Calculated properties

When a Nb-for-Ti substitution (NbTi) in intermetallic TiCoNi2Al4 (space group #123) (1/4 substitution) is calculated with r2SCAN+SOC, the substitution energy E_sub is 0.40 eV.
We ran r2SCAN+SOC on W substituting for Mo in Nb2MoCu (space group P4/mmm) (1 in 8) (remark: doubtful: it includes the strain energy of another functional's geometry) and found that its substitution energy E_sub is 0.28 eV.
We ran r2SCAN-L on a W-for-vanadium substitution (W_V) (site 1 of 2) in intermetallic V3Mo5 (space group #123) (1/12 substitution) (remark: doubtful: it includes the strain energy of another functional's geometry) and found that its substitution energy E_sub is 0.22 eV.
We ran HSE06 on a Mn-for-Ti substitution (MnTi) in calcium titanium oxide CaTi2O4 (space group #63) (1/12 substitution) (remark: doubtful: it includes the strain energy of another functional's geometry) and found that its substitution energy E_sub is -1.45 eV.
When Zn substituting for Al (next to 8 Ni) in Ni3CuAl4 (space group Pmmm) (1 in 16) is calculated with HSE06, the substitution energy E_sub is 0.83 eV.
We ran HSE06 on an In-for-Zn substitution (InZn) in intermetallic AuCu2Zn (space group #123) (1/8 substitution) (remark: doubtful: it includes the strain energy of another functional's geometry) and found that its substitution energy E_sub is 0.30 eV.
When a Sb-for-Ge substitution (SbGe) in AsCa2GaGe (space group #11) (1/6 substitution) is calculated with PBEsol (remark: doubtful: it relaxed to a cell whose proportions differ from the given one's by over 8%), the substitution energy E_sub is -0.43 eV.
When a Pb-for-As substitution (PbAs) (site 2 of 2) in AsNb4P3 (space group #6) (1/4 substitution) is calculated with AM05 (remark: doubtful: it includes the strain energy of another functional's geometry), the substitution energy E_sub is 3.49 eV.
When a Sb-for-Sn substitution (SbSn) in intermetallic SrIrZnSn (space group #160) (1/8 substitution) is calculated with PET-OMAD-S (machine-learned potential), the substitution energy E_sub is -0.25 eV.
We ran HSE06 on Pb substituting for Ge in SrMgIrGe2 (space group I-4m2) (1 in 10) and found that its substitution energy E_sub is 0.87 eV.
We ran HSE06 on a H-for-N substitution (HN) (site 1 of 7) in zirconium titanium niobium nitride Zr3Ti3NbN7 (space group #8) (1/21 substitution) and found that its substitution energy E_sub is 2.50 eV.
When Sn substituting for Pb in SrYPb6 (space group Fm-3m) (1 in 24) is calculated with MS1, the substitution energy E_sub is -0.04 eV.
When a Zn-for-Ag substitution (ZnAg) in delafossite AgAlO2 (space group #166) (1/7 substitution) is calculated with MACE-MPA-0 (machine-learned potential), the substitution energy E_sub is -0.72 eV.
When a W-for-vanadium substitution (W_V) in hafnium vanadium germanide HfV6Ge6 (space group #191) (1/18 substitution) is calculated with MACE-MPA-0 (machine-learned potential), the substitution energy E_sub is 1.01 eV.
When a Ge-for-Al substitution (GeAl) in AlCuSTe (space group #24) (1/8 substitution) is calculated with vdW-DF-cx (remark: doubtful: it includes the strain energy of another functional's geometry), the substitution energy E_sub is 1.93 eV.
When an Au-for-Al substitution (AuAl) (site 1 of 2) in D022 Al3Ta (1/27 substitution) is calculated with PET-OMAD-S (machine-learned potential), the substitution energy E_sub is 0.32 eV.